Q: What does PBEsol give for the band of the C-H stretch of CH bonded to two C and Ru (4 modes per cell) at the reacting site before the step O-Ru(EtCp)* + N2H4 → O-Ru(NHNH2)* + EtCpH (earlier: Ru(EtCp)(dmpd) binds at O-H and loses dmpd as Hdmpd; dmpd = 2,4-dimethylpentadienyl) on α-cristobalite SiO2(101) slab bearing 4.9 single silanols (≡Si-OH) per square nanometer of surface (1.6 nm² cell) (remark: not checked against measurements; another conformer than in r2SCAN+rVV10)?
A: The I_IR per cell (E ⊥ surface) is 1.7 km/mol.

Q: What does rev-vdW-DF2 give for the band of the As-H stretch of AsH2 bonded to Si (the lower in wavenumber of 2 such; one mode per cell) at the reacting site after the step AsH3(g) → AsH2* + H* (at the two atoms of one dimer (bare Si and bare C)) on silicon (001) (clean, 2x1 reconstruction) (2.4 nm² cell) (remark: not checked against measurements; the product may have lower forms)?
A: The I_IR per cell (E ⊥ surface) is 2.9 km/mol.

Q: What does PBEsol give for the band of the symmetric N-H stretch of NH2 bonded to Si (the higher in wavenumber of 2 such; one mode per cell) at the reacting site after the step N-H* + SiMe3(NMe2) → N-SiMe3* + HNMe2 on amorphous Si3N4 with 4.3 NH2 and 4.3 NH per nm² (1.2 nm² cell) (remark: not checked against measurements; one small patch, and a learned potential made the glass; the product may have lower forms; rough, from few k-points)?
A: The in-plane IR intensity per cell (x + y) is 44 km/mol.

Task: estimate the rev-vdW-DF2 result for the band of the Hf-O stretch of O bonded to two Al and Hf (mixed with the Al-O stretch of O bonded to two Al and Hf; one mode per cell) at the reacting site before the step O-H* + O-HfCl3* → (O)2HfCl2* + HCl (earlier: HfCl4 binds at O-H and loses Cl as HCl) on hydroxylated α-Al2O3(0001), with 15.3 bridging OH per nm² (1.4 nm² cell) (remark: not checked against measurements).
Answer: I_IR per cell (E ⊥ surface) 95 km/mol

Task: estimate the PBEsol result for the band of the antisymmetric C-H stretch of CH3 bonded to Si (4 modes per cell) at the reacting site before the step O-H* + O-SiMe2(NMe2)* → (O)2SiMe2* + HNMe2 (earlier: SiMe2(NMe2)2 binds at O-H and loses NMe2 as HNMe2) on amorphous InGaZnO4 with a surface OH density of 6.9 nm⁻² (1.2 nm² cell) (remark: not checked against measurements; one small patch, and a learned potential made the glass).
Answer: I_IR per cell (E ⊥ surface) 3.9 km/mol